First-principles data

* C$_{13}$H$_{15}$CuN$_{3}$O$_{6}$S in P$\bar{1}$: r2SCAN+rVV10 Cu local moment 0.66 Bohr magnetons
* Mo$_{3}$NZn$_{2}$ in P4$_{1}$32: DFT (r2SCAN) Zn quadrupolar coupling constant C$_{Q}$ (absolute value) 6.49 MHz, frequency of the uppermost Zn NQR line 1.95 MHz, principal component of the electric field gradient at the nitrogen site -0.43 ×10²¹ V/m², N quadrupolar asymmetry parameter η$_{Q}$ 0.00, N quadrupolar coupling constant C$_{Q}$ (absolute value) 0.212 MHz, frequency of the uppermost N NQR line 0.159 MHz
* ClSb$_{2}$Te in R$\bar{3}$m: hybrid DFT (HSE06) computed E$_{gap}$ 0.1 eV
* MgI$_{2}$·8H$_{2}$O in Cmce: r2SCAN+rVV10 shortest O–H bond length 0.97 Å, shortest Mg–O bond length 2.04 Å, shortest H–I bond length 2.52 Å
* SrGe2O3S2 in P21/c: hybrid DFT (HSE06) computed E$_{g}$ (direct) 3.87 eV, computed electronic band gap E$_{g}$ with SOC included 3.84 eV [experiment: SrGe2O3S2 (monoclinic): band gap 3.73 eV]
* AlBa$_{2}$Ga$_{7}$ in P$\bar{4}$m2: DFT (r2SCAN) Al quadrupolar coupling constant C$_{Q}$ (absolute value) 7.38 MHz, frequency of the uppermost Al NQR line 2.21 MHz
* FeNi2GaN in P4/mmm: DFT (r2SCAN) lightness (L*) 70, CIELAB a* 3, b* (CIELAB color) -3, C*$_{ab}$ 5
* Al$_{2}$MgNi$_{3}$ in P4/mmm: DFT (r2SCAN) shear modulus 67.7 GPa, modulus of elasticity in tension 174 GPa, negative ratio of transverse to axial strain 0.28, volumetric mass density 5.66 g cm⁻³, bulk modulus −V(∂P/∂V) 135 GPa, universal anisotropy 1.7